DFT results

InGaZnO4 (amorphous, low density, 4.75 g/cm³), Ga atom (bonded to 5 O; to 4 O without the defect; 3.26 Å from the defect) at an O vacancy (charge +2; the missing O was bonded to 2 In and 1 Zn; nearest metals In at 2.5 Å, Zn at 2.6 Å, In at 2.7 Å, Ga at 3.3 Å and Ga at 3.6 Å) by r2SCAN (remark: not checked against measurements; a learned potential made the glass; the structure isn't a minimum in HSE06; includes a lasting rearrangement of the glass; without the cell's charged background, about 0.2 eV higher per unit of positive charge; with the core hole its sign may differ) -> initial-state Ga 1s binding-energy shift (relative to its element's mean in the defect-free film) 0.20 eV, initial-state Ga 1s binding-energy shift (relative to the same atom without the defect) -0.14 eV